{"compound": "alpha-quartz GeO2", "space_group": "P3121", "system": "Al on Ge's site, charge 0, spin 1/2, about C1 symmetry, nucleus: Ge with 4 O at 1.73 to 1.75 Å, 3.71 Å from the atom with the most spin", "method": "DD-PBE0 on HSE06 geometries", "remark": "HSE06, which gave the structure, may spread the hole too far", "nuclear quadrupole coupling constant C_Q of ⁷³Ge [MHz]": -14.9, "local spin population from Voronoi analysis [electrons]": -0.001}
{"compound": "monoclinic ZrO2", "space_group": "P2_1/c, No. 14", "system": "carbon-germanium pair (C(O)–Ge(Zr)), charge +1, spin 1/2, on the O site with 4 Zr at a mean 2.21 Å, about C1 symmetry, nucleus: Ge with 3 O at 1.78 to 1.81 Å and 1 C at 1.90 Å, part of the defect, 1.9 Å from the atom with the most spin", "method": "DD-PBE0 on HSE06 geometries", "remark": "this charge is never the stable one", "nuclear quadrupole coupling constant C_Q of ⁷³Ge [MHz]": 78.8, "local spin population from Voronoi analysis [electrons]": 0.012}
{"compound": "AlN", "system": "germanium-hydrogen pair (Ge(Al)–H(i)), charge +1, spin 1/2, about Cs symmetry, nucleus: Ge with 4 N at 1.87 Å, part of the defect, 2.52 Å from the atom with the most spin", "method": "PBEsol on HSE06 geometries", "remark": "this charge is never the stable one", "nuclear quadrupole coupling constant C_Q of ⁷³Ge [MHz]": -3.24, "local spin population from Voronoi analysis [electrons]": 0.002}